Computed values

TiWCo₅Pt (Pmm2, #25) / PBEsol (remark: without LO-TO splitting) / ω_max(Γ): 278 cm^-1
KTlHg₂Sb₂ (P3̄m1, #164) / PBEsol (remark: without LO-TO splitting) / ω_max(Γ): 137 cm^-1
HgCdSTe (R3m, #160), under biaxial strain of +2% in the (0001) plane, other dimensions fixed / rev-vdW-DF2 (remark: without LO-TO splitting) / ω_max(Γ): 237 cm^-1
V₄NbGa₃ (I4/mmm, #139) / PET-OMat-S (machine-learned potential) (remark: without LO-TO splitting) / ω_max(Γ): 277 cm^-1
CsTlAg2Br4 (I222) / PBEsol (remark: without LO-TO splitting) / ω_max(Γ): 232 cm^-1
La2ScLuO6 (Pm) / MACE-MPA-0 (machine-learned potential) (remark: without LO-TO splitting) / ω_max(Γ): 569 cm^-1
MgPb₃S₃Se (R3m, #160) / PBEsol (remark: without LO-TO splitting) / ω_max(Γ): 266 cm^-1
Cd₃Hg₃S₂Se₄ (P3m1, #156) / SevenNet-0 (machine-learned potential) (remark: without LO-TO splitting) / ω_max(Γ): 244 cm^-1